DFT results

## elimination of one (CH3)3CN ligand from surface-bound Mo((CH3)3CN)2(N(CH3)2)2, leaving Mo((CH3)3CN)(N(CH3)2)2* and (CH3)3CN* on Mo(321) with a 5.4 Si/nm² precoverage, periodic surface cell of 1.67 square nanometres
harmonic transition-state theory on rev-vdW-DF2 results
remark: this method missed its lab check on clean surfaces' barriers; may be too fast, as any rise to the separated fragments isn't counted
log10(k_1/s⁻¹), forward step, T = 200 °C: 5.2
log10(k_1/s⁻¹), forward step, T = 300 °C: 6.7
log10(k_1/s⁻¹), forward step, T = 400 °C: 7.7
log10 of the reactive sticking probability at 300 °C: 0.0

## amorphous In-Zn-O with In:Zn = 1:5, nearest metal to an H on metal at an O vacancy holding two H (charge +2)
HSE06 on r2SCAN geometries results
remark: such values missed their lab check; a learned potential made the glass; some sites include a lasting rearrangement of the glass
mean absolute ⁶⁷Zn quadrupolar coupling constant C_Q over 5 sites where that atom is Zn: 13.8 MHz
minimum magnitude of the ⁶⁷Zn quadrupolar coupling constant C_Q over 5 sites where that atom is Zn: 6.7 MHz
maximum magnitude of the ⁶⁷Zn quadrupolar coupling constant C_Q over 5 sites where that atom is Zn: 22.9 MHz
site-to-site variation in the absolute ⁶⁷Zn quadrupole coupling constant C_Q (1σ, 5 zinc sites): 6.0 MHz

## monoclinic HfO2, lanthanum–carbon defect pair (La(Hf)–C(O)), charge +2, spin 1/2, on the O site with 3 Hf at a mean 2.08 Å, about C1 symmetry, nucleus: Hf with 7 O at 2.02 to 2.27 Å, 3.21 Å from the atom with the most spin
HSE results
remark: the isotropic part lacks core polarization
¹⁷⁷Hf HFC principal value A_ii (lowest in magnitude): 28.2 MHz
¹⁷⁷Hf principal hyperfine coupling constant (middle by magnitude): 28.7 MHz
hafnium-177 hyperfine interaction tensor eigenvalue farthest from zero: 34.5 MHz

## an As dangling bond (backed by one As, one Ga and one In) near the interface of Al2O3 on As-terminated In0.5Ga0.5As(001), 1.3 Å into the In0.5Ga0.5As from interface 1, the upper As-terminated (001) face of In0.5Ga0.5As against Al2O3, total charge 0, reaction: As-H → bare As + H on a nearby anion
HISS results
remark: one path at one site in one model; not checked against measurements
forward energy barrier: 2.20 eV